DFT results

Formula	Symmetry	Case	Method	Remark	Result
gas-phase reaction ZrCp(OiPr)3 → ZrCp(OiPr)2 + OiPr	-	-	PBE0-D3(BJ)	-	Zr-O distance to the leaving ligand in the reactant 1.935 Å; total Wiberg-Mayer bond order to the leaving ligand 0.96; relaxed force constant of the bond that breaks 322 N/m; Bader charge on the leaving ligand in the reactant -0.65 e; electronic dissociation energy to unrelaxed fragments 484 kJ/mol
[In(H<sub>3</sub>SiO<sub>4</sub>)(H<sub>2</sub>O)<sub>5</sub>]2+ in water	-	octahedral, singlet, ligand bound by 1 O, protonated at O ×3; ligand, in any protonation state: silicate	ωB97M-V/SMD//B3LYP-D4 with no outer waters	-	intrinsic atomic orbital charge on In 1.70 e; intrinsic atomic orbital charge on the H3SiO4 ligand -0.54 e; mean intrinsic atomic orbital charge per water ligand 0.17 e; intrinsic atomic orbital charge on the most positive H 0.448 e
amorphous HfO<sub>2</sub> surface with an OH density of 6.7 nm⁻²	-	full inhibitor layer of imidazole (bound by imidazole + OH* → C3H3N2* + H2O), 1.19 nm² supercell, coverage of 3.3 molecules/nm²	r2SCAN+rVV10	one patch of a glass that a learned potential made; the full layer is unfavourable at 200 °C and 100 Pa	highest occupied level of the slab (relative to vacuum) -5.41 eV; lowest unoccupied level of the slab (relative to vacuum) -1.45 eV
gas-phase reaction Ru(EtCp)Et(CO)2 → Ru(EtCp)H(CO)2 + C2H4	-	-	ωB97M(2)//PBE0-D3(BJ)	not checked against measurements	reaction enthalpy at 298 K 67.3 kJ/mol
alpha-quartz silica	P3<sub>2</sub>21	O–Zr defect pair (O<sub>i</sub>–Zr<sub>Si</sub>), charge +2, spin 1, about C1 symmetry, nucleus: O with 1 O at 1.22 Å and 1 Si at 1.91 Å, 1.22 Å from the atom with the most spin	r2SCAN on HSE06 geometries	-	quadrupole coupling eQVzz/h of ¹⁷O -10.1 MHz; net spin on the atom (in its Voronoi cell) 0.702 electrons
one H<sub>2</sub>S molecule on free-standing nanoporous graphene (one C6 ring removed, 6 pore-edge C atoms replaced by N)	-	translocation transition state	RPBE-D3(0) on r2SCAN+rVV10 geometries	the molecule can also react with the sheet	net spin moment 0.84 μB
adsorbed Cl<sub>2</sub> on bare Ru(0001)	-	coverage 0.99 per nm², reacted: split into 2 × Cl (on Ru), 1 Cl-Cl bond opened	r2SCAN+rVV10	-	shortest bond from adsorbate Cl to surface Ru 2.47 Å
a 4-atom Ta cluster on bare Si(100), with buckled dimers (p(2×2))	-	lowest form found, unreacted with the surface	r2SCAN+rVV10	this method missed its lab check; may include a change of the surface itself; an atom lies within the surface; rests on an intact structure that is metastable against reacting with the surface; the flat form isn't level	energy to detach one atom as an isolated adatom 1.35 eV
CH<sub>2</sub>CHCH(ads) → CHCHCH(ads) + H(ads) on the Mo(110) surface	-	-	rev-vdW-DF2	not checked against measurements	reaction energy (each species adsorbed separately) -0.43 eV
amorphous In-Ga-Zn oxide (In:Ga:Zn = 2:2:1)	-	O atom (bonded to 1 In, 1 Ga and 1 Zn at 1.82 to 2.09 Å), defect-free, quenched sample 5	HSE06 on r2SCAN geometries	such values missed their lab check; a learned potential made the glass	quadrupole coupling C_Q of ¹⁷O 5.36 MHz
reaction cyclo[CH(SiCl3)CHCHCHCH]* → cyclo[CH(SiCl2)CHCHCHCH]* + Cl* on Si-terminated TiSi(210) (axes b < c < a)	-	-	RPBE//rev-vdW-DF2	the reactant is unbound in this method, so this means little	activation barrier from the adsorbed reactant 1.30 eV
non-crystalline In–Ga–Zn oxide with [In]:[Ga]:[Zn] = 5:1:3	-	O atom (bonded to 2 In and 2 Zn at 2.01 to 2.15 Å), defect-free, melt-quenched sample 3	r²SCAN	such values missed their lab check; a learned potential made the glass	quadrupole coupling C_Q of ¹⁷O -2.28 MHz; field-gradient asymmetry η 0.65
gas-phase dissociative ionization e⁻ + ZrCl(NMe2) → ZrCl + NMe2⁺ + 2 e⁻	-	-	ωB97M-V//ωB97X-D3(BJ)	not checked against measurements; unsure, as CCSD(T) disagrees; a ground state's spin is unsure; the ion is taken intact, though it has a lower isomer	thermochemical threshold energy at 0 K 12.78 eV
gas-phase reaction SiMe3(NC4H8) + NH3 → SiMe2(NH2)(NC4H8) + CH4	-	NC4H8: pyrrolidino	PBE0-D3(BJ)	-	magnitude of the transition state's imaginary frequency 820 cm-1; N-H distance in the transition state (breaking bond) 1.123 Å; Si-C distance in the transition state (breaking bond) 2.460 Å; C-H distance in the transition state (forming bond) 1.616 Å; Si-N distance in the transition state (forming bond) 1.916 Å
an O vacancy with added Cl near the interface of amorphous HfO2 on amorphous InGa3Zn2O8	-	0.7 Å into the amorphous InGa3Zn2O8 from interface 1	HISS	one site in one model; shallow levels aren't counted	stable charge across the gap of amorphous InGa3Zn2O8 1 e
gaseous C2HF5	-	name: pentafluoroethane	ωB97X-D3(BJ)	-	least positive Hirshfeld charge on one F atom -0.08 e; most positive Hirshfeld charge on one F atom -0.07 e; Hirshfeld charge on the CH group 0.18 e; Hirshfeld charge on the C atom that bears no H 0.19 e
gaseous CrO3	-	name: chromium trioxide	binary-encounter-Bethe (BEB) theory on Hartree-Fock orbitals with an ωB97M-V threshold	not checked against measurements; its ionization threshold is unsure; Hartree-Fock's electronic state may differ from DFT's	electron-impact ionization rate coefficient (Maxwellian electrons, kT = 2 eV) 3.9e-17 m³/s; electron-impact ionization rate coefficient (Maxwellian electrons, kT = 3 eV) 4.9e-16 m³/s; electron-impact ionization rate coefficient (Maxwellian electrons, kT = 5 eV) 4.6e-15 m³/s; electron-impact ionization rate coefficient (Maxwellian electrons, kT = 10 eV) 3.2e-14 m³/s
AlN(0001) with NH<sub>3</sub> on one quarter of the topmost Al atoms and NH<sub>2</sub> on all the others	-	band of the antisymmetric deformation of NH3 bonded to Al (mixed with the scissor of NH2 bonded to Al; 7 modes per cell), 1.0 nm² per periodic cell	GGA-PBEsol	not checked against measurements; the slab has an unscreened polarization field	infrared intensity (per cell, field normal to the surface) 24 km/mol
gaseous Hf(NHMe)3	-	name: tris(methylamido)hafnium	ωB97M-V//ωB97X-D3(BJ)	not checked against measurements	adiabatic ionization energy 5.41 eV
bare W(110)	-	Mo(CO)6 adsorbed on a full inhibitor layer of bis(dimethylamino)dimethylsilane (bound by SiMe2(NMe2)2 → SiC4H12N* + C2H6N*; 1.3 per nm²), less one molecule per cell,, 1.48 nm² cell	transition-state theory on r2SCAN+rVV10	not checked against measurements; the adsorbed molecule has taken so much charge that it has all but reacted; with estimated vibrations	Arrhenius activation energy of molecular desorption (250 °C) 5.27 eV; log10 of the prefactor of molecular desorption in s⁻¹ (250 °C) 19.5; log10 of the rate constant of molecular desorption in s⁻¹ (150 °C) -43.2; log10 of the rate constant of molecular desorption in s⁻¹ (250 °C) -31.2; log10 of the rate constant of molecular desorption in s⁻¹ (350 °C) -23.1
scandium- and antimony-doped TiO<sub>2</sub> anatase (2 Sc and 2 Sb in place of titanium in 8 formula units)	-	energetically preferred among sampled configurations, mechanically free, P2221 structure	GGA-PBEsol	not checked against measurements	lowest zone-center optical phonon (24-atom cell, no LO-TO splitting) 60 cm-1; highest zone-center optical phonon (24-atom cell, no LO-TO splitting) 799 cm-1
CH2CHCH adsorbed on Ir(111)	-	-	RPBE//rev-vdW-DF2	the same calculation in rev-vdW-DF2 missed its lab check	formation energy (against CH4(g) and H2(g)) 3.23 eV
Hf<sub>0.5</sub>Zr<sub>0.5</sub>O<sub>2</sub>:Gd (Pca2₁, 12.5% cation-site substitution, 3.12% of O sites vacant for charge balance)	-	(001) growth plane, -2% biaxial strain, disorder represented by a single quasi-random Hf<sub>14</sub>Zr<sub>14</sub>Gd<sub>4</sub>O<sub>62</sub> supercell	r²SCAN	not checked against measurements	mean static permittivity (at fixed strain) 23.2; static permittivity normal to the film (at fixed strain) 26.7; mean optical permittivity 4.75; static permittivity along the long axis a (at fixed strain) 20.0; static permittivity along b (at fixed strain) 22.8; static permittivity along the polar axis c (at fixed strain) 26.7
single layer of SnS-type GeS	-	under -4% biaxial strain, relaxed from a polar initial structure	LDA	not checked against measurements	valence band maximum relative to the vacuum above -3.963 eV; conduction band minimum relative to the vacuum above -3.460 eV